- otherwise H-covered Si(110), band of the Si-H stretch of SiH3 bonded to Si (2 modes per cell) at the reacting site after the step Si2H6(g) → Si2H5* + H* (at two bonded surface atoms (bare Si and bare Ge)), 1.3 nm² cell: r²SCAN+rVV10 (remark: the product may have lower forms) intensity-weighted band centre (harmonic) 2207 1/cm, fundamental frequency in the Morse oscillator model 2130 1/cm, harmonic wavenumber with deuterium substituted for hydrogen 1583 1/cm
- aluminum nitride (AlN), B-Hf pair (B_Al–Hf_Al), most stable geometry for each charge state: DD-r²SCAN (remark: not checked against measurements) relaxation volume in charge state +1 with the Fermi level at the valence band maximum -2.3 Å³, relaxation volume for q = +1, E_F at the CBM 4.7 Å³, dE_f/dε_∥ ((001) biaxial strain, tension positive, charge state +1, E_F = E_VBM) 91 meV/%, lowest slope of formation energy vs. tensile strain among defect orientations, uniaxial stress along [100], charge +1, Fermi level at the valence band maximum 20 meV/%, maximum strain derivative of the defect formation energy over orientations, uniaxial tension along [100], charge state +1, Fermi level at the VBM 40 meV/%
- m-HfO2 (-101) slab in vacuum (P21/c, 8 cation layers), double-sided NH3 adsorption, 3 per side per 35 Å² cell: r²SCAN+rVV10 (remark: not checked against measurements) cation Bader charge averaged over cation layer 1 on both sides (layer 1 = outermost) 2.62 e, cation Bader charge averaged over cation layer 2 on both sides (layer 1 = outermost) 2.66 e, cation Bader charge averaged over cation layer 3 on both sides (layer 1 = outermost) 2.65 e, cation Bader charge averaged over cation layer 4 on both sides (layer 1 = outermost) 2.65 e
- boron nitride (BN) [F-43m], B-site C, net magnetization 0 μB (q = +1), 1 μB (q = 0): HSE (remark: one charge is never the lowest (negative U)) charge-state transition level (+1/0) referenced to the VBM 5.27 eV, charge-state transition level (+1/0) under the CBM 0.51 eV
- amorphous In-Ga oxide (In:Ga = 1:1), Ga atom (with a share of the trapped electrons; neighbours O at 1.89, 1.91, 2.06 and 2.08 Å; nearest metal In at 2.75 Å; 1.75 Å from the defect) at an O vacancy (charge 0; the missing O was bonded to 1 In and 2 Ga; nearest metals In at 1.5 Å, Ga at 1.8 Å, Ga at 2.5 Å, Ga at 3.0 Å and Ga at 3.6 Å): HSE06 ΔSCF on r²SCAN geometries (remark: not checked against measurements; a learned potential made the glass) Ga 2p BE shift vs. mean Ga BE of the defect-free film -0.35 eV
- In-Ga-Zn oxide (amorphous, 1:1:2 metal atomic ratio), O atom (neighbours Ga at 1.87 Å (which has 4 O), Zn at 2.06 Å (5 O), In at 2.08 Å (5 O), Zn at 2.31 Å (5 O)), defect-free quenched configuration #8, spectral broadening 1 eV, measured ZnO peak used as the energy calibration standard: r²SCAN with a full core hole (remark: not checked against measurements; a learned potential made the glass) O K-edge XAS peak cross-section (1st of 4 peaks) 0.88 Mb, oxygen K-edge photoabsorption cross section at peak 2 of 4 0.93 Mb, O K-edge absorption cross section at the 3rd of 4 peaks 0.50 Mb, photoabsorption cross-section σ at O K-edge peak 4 of 4 0.35 Mb
- Ir atom inserted into amorphous CaMgSi2O6, defect charge 0, ensemble average over cells: r²SCAN (remark: a learned potential made the glass) Bader charge on the iridium (Ir) atom before migration -0.29 e, total magnetisation at the starting point of the migration path 1 μ_B, distance from Ir to its nearest atom at the start of migration 1.93 Å, elastic strain energy of the glass network at the start of migration 4.41 eV
- beta-Si3N4 [P63/m], Al on Si's site next to Ti on Si's site, charge 0, spin 1/2, about C1 symmetry, nucleus: Si with 4 N at 1.73 to 1.74 Å, 3.34 Å from the atom with the most spin: PBEsol on HSE06 geometries net unpaired spin inside the atomic Voronoi polyhedron 0.001 electrons
- the reaction SiH3N(CH3)2* → N(CH3)2* + SiH3* on Si-terminated TaSi2(10-12) precovered with 7.9 Br per nm², 1.53 nm² cell: harmonic transition-state theory on r²SCAN+rVV10//rev-vdW-DF2 (remark: the same calculation in rev-vdW-DF2 missed its lab check on clean surfaces' barriers; the surface itself rearranges; an adsorbed state may be short-lived; it may split as it lands; the layer has a lower arrangement that the search missed; the saddle has no imaginary mode on a rigid slab; the layer rearranges into a higher form than its reference, and a lower one may exist; may include a further rebuilding of the surface; a lower path, on which other bonds change too, may exist; may be too fast, as any rise to the separated fragments isn't counted) log10 of the forward rate constant in s⁻¹ at 200 °C -29.9, log10 of the forward rate constant in s⁻¹ at 300 °C -23.1, log10 of the forward rate constant in s⁻¹ at 400 °C -18.4
- In-Ga-Zn oxide (amorphous, 2:1:3 metal atomic ratio), O atom (bonded to 1 In, 1 Ga and 2 Zn; 3.22 Å from the defect) at an O vacancy holding one H (charge -1; as H on metal; the missing O was bonded to 2 In, 1 Ga and 1 Zn; nearest metals In at 2.0 Å, In at 2.2 Å, Zn at 2.5 Å, Ga at 3.0 Å and Zn at 3.1 Å): LAK on r²SCAN geometries (remark: such values missed their lab check; a learned potential made the glass; metals trap two of the electrons, and in HSE06 such forms are almost never as stable as charge +1) C_Q(¹⁷O) -3.15 MHz
- the gas-phase insertion Pt(CH3)2(CO)2 + SiCl2 → Pt(SiCl2CH3)(CH3)(CO)2: PW6B95-D3(BJ)//ωB97X-D3(BJ) (remark: the same calculation in ωB97M-V missed its lab check on transition metals' reaction enthalpies) reaction enthalpy ΔH_r (298 K) -245.7 kJ/mol
- zinc-blende GaP [F-43m], vacancy of Ga, net spin 3 μB at charge 0 and 2 μB at charge -1: DD-r²SCAN (remark: the spin is unsure; such values missed their lab check) vertical emission energy for radiative electron capture at charge state 0 1.48 eV, vertical defect-to-conduction-band transition energy, initial charge -1 2.01 eV, E_em^vert (h⁺ capture, initial q = -1) 0.35 eV, vertical valence-band-to-defect transition energy, initial charge 0 0.87 eV
- gas-phase dissociative electron attachment e⁻ + MnCp(CO)(NCMe) → MnCp(NCMe)⁻ + CO, NCMe: acetonitrile: PBE0-D3(BJ)//ωB97X-D3(BJ) (remark: not checked against measurements; a ground state's spin is unsure) reaction threshold energy from thermochemistry at 0 K 0.35 eV
- Ge(111) surface with each top-layer Ge bonded to one H, after 7.2 O/nm² are adsorbed, surface unit cell of 1.25 nm²: r²SCAN+rVV10 n_bb,broken per simulation cell 0
- reaction SiH3Cl* → SiH2Cl* + H* on Si-terminated PtSi(011) (axes b < a < c) precovered with 3.8 CH3 per nm², 1.58 nm² surface supercell: optB88-vdW//rev-vdW-DF2 (remark: not checked against measurements) reaction energy relative to isolated adsorbed species, without coadsorbate interactions -1.22 eV
- SiO2 on GaN(1-100), Ga dangling bond (backed by three N) (charge 0; spin moment 1 μB; 0.7 Å into the GaN from the interface; nearest its centre are Ga at 0.0 Å, N at 2.0 Å and N at 2.0 Å) in a stack: PBEsol on HSE06 geometries (remark: atoms' shifts narrowly missed their lab check; one small model of the interface) initial-state contribution to the defect-induced O 1s binding-energy shift ΔE_B, averaged over 2 atoms at a distance of 3.2 Å from the defect center 0.11 eV, initial-state contribution to the defect-induced Ga 2p binding-energy shift ΔE_B, averaged over 2 atoms at a distance of 3.3 Å from the defect center 0.02 eV, defect-induced initial-state N 1s core-level shift for one atom 3.4 Å from the defect center 0.02 eV
- vanadium disilicide (VSi2) [P6_222], free-standing [2-1-10] NW (diameter 0.65 nm), longitudinal transport at 300 K, one 12-atom V4Si8 unit per period: RPBE on rescaled r²SCAN geometries (remark: not checked against measurements; partly reconstructed from the ideal cut; functionals differ widely on its moments) conductance in the ballistic limit (Fermi energy shifted by -0.1 eV) 2.32 G₀, conductance in the ballistic limit (Fermi energy shifted by +0.2 eV) 2.11 G₀
- tantalum carbide (TaC) [Fm-3m], unsupported 0.64-nm-thick nanosheet with (111) faces, made, 5 atomic planes thick, tantalum outermost on each side: r²SCAN electronic density of states at the Fermi energy, N(E_F) 0.431 states/(eV atom)
- 2H-molybdenum disulfide, F-N pair (F_S–N_S), 2H polytype, at the measured lattice, charge 0, C3v symmetry, local vibrational mode: the 3rd highest of 3, mostly of atoms other than the defect's N and F, in a phonon gap: r²SCAN (remark: its lab check passed, but had no case like this) Δω_harm (¹⁴N → ¹⁵N at the defect N) -0.5 1/cm
- Cu2Al3 [P-3m1], unsupported 2.99-nm-thick nanosheet with (0001) faces, made, 30-atomic-layer slab, both surfaces Al-terminated, unrelaxed spacing of 0.95 Å to the subsurface Cu layer, T = 300 K, transport along [11-20]: RPBE on rescaled r²SCAN geometries (remark: not checked against measurements; run without spin, though it may be magnetic) Sharvin conductance per unit width with E_F shifted by -0.2 eV 21.7 G₀/nm, Sharvin conductance per unit width with E_F shifted by -0.1 eV 22.6 G₀/nm, Sharvin conductance per unit width with E_F shifted by +0.1 eV 22.4 G₀/nm, Sharvin conductance per unit width with E_F shifted by +0.2 eV 20.7 G₀/nm
- an adlayer of NH on Ir(100), 1.19 nm² cell: rev-vdW-DF2 average formation energy per adsorbed species at 13.4 per square nanometre, relative to NH3 and H2 in the gas phase 0.44 eV
- the product complex of the gas-phase ligand exchange InH(CH3)2 + BH3 → InH2(CH3) + BH2CH3, singlet: r²SCAN-D4//ωB97X-D3(BJ) (remark: not checked against measurements) enthalpy relative to the separated reactants at 298 K -157.9 kJ/mol
- amorphous Al2SiO5, one Kr atom: PBE0-D3(BJ) on r²SCAN+rVV10 geometries (remark: not checked against measurements; a learned potential made the glass; in some cells counted from a lower form of the glass) solution energy E_sol at the lowest-energy site (gas-phase reference, negative = bound, median over 5 simulation cells) 0.54 eV
- amorphous In-Ga-Zn oxide (In:Ga:Zn = 1:3:6), In atom (neighbours O at 2.04, 2.08, 2.17, 2.20 and 2.25 Å; nearest metal Ga at 3.11 Å; 2.75 Å from the defect) at an O vacancy holding one H (charge 0; as H on metal; the missing O was bonded to 1 In, 2 Ga and 1 Zn; nearest metals Zn at 1.7 Å, Ga at 1.9 Å, Ga at 2.3 Å, In at 2.7 Å and Ga at 3.2 Å): HSE06 on r²SCAN geometries (remark: a learned potential made the glass; it may ionize in a larger cell; this form is never the stable one in HSE06) atomic s spin population ρ_s in the PAW sphere 0.007 electrons, l = 1 projected spin population in the atom's PAW augmentation sphere 0.001 electrons, d-orbital spin population in the atom's PAW sphere 0.000 electrons